Simulation summary

orthorhombic AlAsO4 (aluminum arsenate) in Cmmm, No. 65, (100) face, 12.0 Å thick film; LDA (remark: doubtful: it includes the strain energy of another functional's geometry); surface energy per unit area 2.56 J/m^2
monoclinic PdAgCu4Sn2 in Pm, No. 6, neutral point defect Sn_Pd, supercell size: 32 atoms; HSE; density of electronic states g(E) within roughly 0.4 eV on either side of the Fermi level 0.225 states/eV per atom
triclinic SnGe2C3Si2 in P1, No. 1; GGA-PBEsol; V/N 14.3 Å3/atom
orthorhombic Ti3In in Pmmn, No. 59, (001) face, 10.5 Å thick film; HSE; density of electronic states g(E) within roughly 0.2 eV on either side of the Fermi level 0.643 states/eV per atom